Calculated properties

monolayer CuInP₂S₆ in the CuInP₂S₆-type structure, +1% in-plane biaxial strain, no polar off-centering, same unit cell as the polar structure
functional: r2SCAN
remark: not checked against measurements
energy relative to the polar phase: 339.07 meV per 10-atom cell